Calculated properties

r2SCAN run on tetragonal Co₂H₆LiTa (No. 123) finished: V/N = 6.6 Å3/atom
r2SCAN+rVV10 run on Li2RhCdIn (R-3m) finished: magnetic moment per atom = 0.00 μ_B/atom
HSE06 run on chalcopyrite As₂BeSn (No. 122) finished: magnetic moment per atom = 0.00 μ_B/atom
r2SCAN+rVV10 run on tetragonal ClOTh₂ (No. 129) finished: magnetic moment per atom = 0.00 μ_B/atom
r2SCAN+rVV10 run on LiNbO3-type FeGaO₃ finished: mass density = 5.89 g/cc, E_hull (compound itself excluded from the hull) = 36 meV atom⁻¹, cohesive energy E_c = 5.21 eV/atom; vs experiment: FeGaO3 (orthorhombic, Pna21): density 5.53 g/cm³ (single crystal, X-ray density, Ga(2-x)Fe(x)O3 with x near 1, X-ray diffraction)
HSE06 run on Bi2ZnTiO6 (R3) finished: V/N = 12.9 Å3/atom
r2SCAN+rVV10 run on LiAgO2 (Cm) finished: mass density = 5.15 g/cc, cohesive energy E_c = 3.47 eV/atom
r2SCAN+rVV10 run on monoclinic Au₂Br₆RbTl (No. 11) finished: heat of formation = -0.73 eV/atom
HSE06 run on tetragonal AlCsF₄ (No. 123) finished: theoretical minimum direct band gap = 9.88 eV
r2SCAN run on tetragonal MgO₅V₄ (No. 87) finished: V/N = 9.8 Å3/atom
PBE run on ScNbN2 (P63/mmc) finished: shear elastic modulus = 189.6 GPa, Young's modulus = 458 GPa
AFQMC on cohesion (against r2SCAN) run on trigonal Ca₂N₂Sr (No. 164) finished: change in cohesive energy on going from DFT to auxiliary-field QMC = -0.23 eV/atom
r2SCAN run on monoclinic BeGeOs₂V₄ (No. 6) finished: mass density = 10.82 g/cc, cohesive energy E_c = 5.67 eV/atom, N(E_F) = 0.53 per eV per atom
r2SCAN+rVV10 run on cubic ReSTe (No. 216) finished: theoretical minimum direct band gap = 0.79 eV
r2SCAN run on La3Au4Si4 (Immm) finished: mass density = 9.38 g/cc, cohesive energy E_c = 4.75 eV/atom, N(E_F) = 0.261 per eV per atom
HSE06 run on CaCd(CO3)2 (R32) finished: theoretical minimum direct band gap = 6.22 eV